Computed values

[r2SCAN+D3(BJ)] CdCuSi (space group F-43m): formation energy = 0.27 eV per atom
[LAK] antiperovskite Ca3SnO (space group Pm-3m): formation energy = -1.71 eV per atom
[DFT (LDA)] In3Ga3AlAs7 (space group R3m, no. 160) (remark: doubtful: it includes the strain energy of another functional's geometry): formation energy = -0.27 eV per atom
[mBEEF] TaNb2Sb3 (space group I4_1md, no. 109): formation energy = -0.16 eV per atom